{"formula": "MgO", "case": "Mg-site Zr, charge +1, spin 1/2, about D4h symmetry, nucleus: Mg with 6 O at 2.07 to 2.14 Å, 3.02 Å from the atom with the most spin, mean of 4 alike", "xc": "r2SCAN on HSE06 geometries", "²⁵Mg nuclear quadrupole coupling constant [MHz]": 1.31, "∫(ρ↑ − ρ↓) dV over the atom's Voronoi cell [electrons]": 0.008}